With DFT-r2SCAN, we obtain for calcium nitride (Ia-3) a shear elastic modulus of 36 GPa and a tensile modulus of 93 GPa.
Calculations on MgHg<sub>3</sub>S<sub>4</sub> (P-43m) with DFT-HSE06 yield a calculated bandgap energy of 1.3 eV.
With DFT-r2SCAN, we obtain for Ca<sub>2</sub>RhZn (P2<sub>1</sub>/m) a formation energy of -0.4 eV/atom.
Calculations on BiInO4 (P2/c) with HSE06+D3 yield a calculated E<sub>g</sub>^dir of 1.44 eV, a calculated E<sub>gap</sub> with SO coupling of 1.48 eV, a calculated density of 8.49 g/cm3 and a ΔE vs. competing phases of 41 meV/atom.
With DFT-r2SCAN, we obtain for Sc5Si6 (Cmmm) a volume per atom of 18 A^3/atom.
With r²SCAN+rVV10, we obtain for Tm<sub>3</sub>P<sub>2</sub> (P-3m1) a calculated density of 7.86 g/cm3, a ΔE vs. competing phases of 46 meV/atom and a DOS at the Fermi level of 0.35 per eV per atom.
With DFT-r2SCAN, we obtain for SrCuGe<sub>3</sub> (I4mm) a formation energy of -0.3 eV/atom.
Calculations on SnHgTl$_{2}$Te$_{4}$ (I$\bar{4}$2m, tetragonal) with DFT-HSE06 yield a calculated bandgap energy of 0.8 eV.
With DFT-r2SCAN, we obtain for Ti2NbCo3 (Imma) a volume per atom of 14 A^3/atom.
Calculations on potassium orthostannate (P-1) with DFT-r2SCAN yield a formation energy of -1.7 eV/atom.
With DFT-r2SCAN, we obtain for a (121)-oriented surface of orthorhombic terbium manganite a specific surface energy of 1.3 J/m^2.
With DFT-r2SCAN, we obtain for KLaSiO4 (Pnma) a volume per atom of 14 A^3/atom.